{"formula": "Ba3CoNb2O9", "sg": "P-3m1", "case": "double counting: following, kelvin: 600", "xc": "r²SCAN+DMFT at 600 K, paramagnetic", "maximum persistent local magnetic moment along one axis in the paramagnetic state (DMFT) [Bohr magnetons]": 2.86, "largest DMFT instantaneous on-site magnetic moment (z component) [Bohr magnetons]": 2.89}